- SnPN3 (space group Amm2): r²SCAN lowest optical phonon at the zone centre (negative if imaginary) -55.91 cm⁻¹, mean electronic relative permittivity 4.551, long-wavelength refractive index (mean over directions) 2.133
- CoPtPdNi (space group Pmmm): optB86b-vdW density of states within about 0.2 eV of the Fermi level 1.413 states/eV per atom, mean Fermi velocity 2.572 10⁵ m/s, spin polarisation near the Fermi level -71.06 %, largest spin moment on one atom 1.873 μB
- CrCaO4 (space group I41/amd): PBE lattice constant a 7.337 Å, lattice constant c 6.314 Å, density 3.050 g/cm³, mean distance to the nearest neighbour 1.785 Å, shortest distance from Cr to its first shell of neighbours 1.657 Å, longest distance from Cr to its first shell of neighbours 1.657 Å [expt.: a = 7.242, c = 6.29 Å (chromatite), density 3.22 g/cm³ (293 K)]
- ZnSnS2 (space group Cm): MACE-MPA-0+D3(BJ) (machine-learned potential) (remark: doubtful: it relaxed to a cell whose proportions differ from the given one's by over 8%) lowest optical phonon at the zone centre (negative if imaginary) 85.71 cm⁻¹
- Sn6CuAu5 (space group P-3m1): MS2 density of states within about 0.4 eV of the Fermi level 0.322 states/eV per atom
- SnGe2Se3 (space group I4/mmm): PBE volume 24 Å³ per atom
- LiNaH2S2 (space group Pccm): PBE volume 19 Å³ per atom
- Bi2O2Te (space group I4/mmm): PBE formation energy -0.9 eV per atom